DFT results

We ran DFT (r2SCAN) on Mg2Pd5Bi (space group I4/mmm) and found that its nearest neighbours (Mg–Pd) is 2.69 Å, its nearest neighbours (Pd–Bi) is 2.92 Å and its nearest neighbours (Pd–Pd) is 2.92 Å.